First-principles data

* amorphous InGaZnO4, O atom (bonded to 1 In, 1 Ga and 2 Zn; to 1 In, 2 Ga and 1 Zn without the defect; 2.25 Å from the defect) at an O vacancy (charge 0; the missing O was bonded to 1 In, 1 Ga and 2 Zn; nearest metals Ga at 1.7 Å, Zn at 1.8 Å, Zn at 2.3 Å, In at 2.4 Å and Zn at 3.2 Å): r²SCAN (remark: not checked against measurements; a learned potential made the glass; with the core hole its sign may differ) initial-state chemical shift of the O 1s binding energy from its mean in the defect-free film -0.24 eV, initial-state ΔBE(O 1s) vs. the same atom without the defect 0.01 eV
* amorphous In-Zn oxide (In:Zn = 1:1), O atom (bonded to 3 In and 1 Zn; 3.35 Å from the defect) at an O vacancy (charge +2; the missing O was bonded to 3 In and 1 Zn; nearest metals Zn at 2.1 Å, In at 2.2 Å, In at 2.5 Å, In at 2.7 Å and Zn at 3.4 Å): r²SCAN (remark: not checked against measurements; a learned potential made the glass; without the cell's charged background, about 0.2 eV higher per unit of positive charge; with the core hole its sign may differ) initial-state chemical shift of the O 1s binding energy from its mean in the defect-free film -0.24 eV, initial-state ΔBE(O 1s) vs. the same atom without the defect -0.03 eV